Compound	Symmetry	System	Theory	Remark	Result
RuAsP	P2/m, no. 10	point defect Ru_As⁰, supercell size: 24 atoms, reference: pure elements	PBEsol	-	formation energy 3.8 eV
Ge3Se2Te	P21/m	(010) surface, 10.1 Å film	HISS	-	ionization energy 5.0 eV
CaSnSeS	I-4m2	-	PET-MAD-S 1.6+D3(BJ) (machine-learned potential)	-	volume 25 Å³ per atom
(010) CsRbAuP surface	Ama2, no. 40	11.4 Å slab	PET-MAD-S 1.6 (machine-learned potential)	-	surface energy 0.4 J/m²
Sc4ZrNi5	P4/mmm	(110) surface, 6.6 Å film	HSE06	doubtful: it includes the strain energy of another functional's geometry	surface energy 1.4 J/m²
Sc3Ru2Pt	P-3m1, no. 164	-	r2SCAN+SOC	-	density of states within about 0.4 eV of the Fermi level 0.391 states/eV per atom
Ca8Rh	Fm-3m, no. 225	-	r2SCAN+SOC	doubtful	density of states within about 0.2 eV of the Fermi level 0.742 states/eV per atom
ordered Sc2Ga0.5Al0.5N	P-6m2, no. 187	-	r2SCAN	-	volume 16 Å³ per atom
Ru2ZnAl3	P4/mmm, no. 123	point defect Mg_Zn, 1-in-4 replacement	rMS-RPBEl	doubtful: it includes the strain energy of another functional's geometry	substitution energy 0.5 eV
Cs3InF4	R3m, no. 160	-	PBEsol	-	bulk modulus 21 GPa
Mg2RhNiSb2	Ibam, no. 72	-	PBEsol	-	density of states within about 0.4 eV of the Fermi level 0.566 states/eV per atom; shear modulus (Hill average) 30.86 GPa; Young's modulus (Hill average) 82.56 GPa; Poisson's ratio (Hill average) 0.338; longitudinal speed of sound in a polycrystal 4.322 km/s; transverse speed of sound in a polycrystal 2.140 km/s
(110) Y2SbTe surface	P4/mmm, no. 123	9.2 Å slab	HISS+SOC	doubtful	density of states within about 0.2 eV of the Fermi level 0.310 states/eV per atom